First-principles data

According to SCAN, orthorhombic LaFe2PN (#63) has a DOS within ~0.4 eV of EF of 0.753 states/eV per atom.
At the r2SCAN meta-GGA level, tetragonal Ti6O2N (#136) shows a DOS within ~0.4 eV of EF of 0.573 states/eV per atom.
According to r2SCAN meta-GGA, the Ga_In^0 defect in orthorhombic In2GaBSb4 (#25) (32 atoms per supercell) has a DOS within ~0.4 eV of EF of 0.057 states/eV per atom.
At the r2SCAN+SOC level, Ta substituting for Nb in Nb2Ru6B (Fm-3m) (1 in 8) shows a DOS within ~0.4 eV of EF of 0.664 states/eV per atom.